[r²SCAN] two-layer pseudowollastonite (CaSiO3), substitutional silver on the calcium site (AgCa) (site 2 of 2), 1 in 6: total spin magnetic moment of the cell = 1 Bohr magnetons, maximum site-projected spin moment = 0.512 Bohr magnetons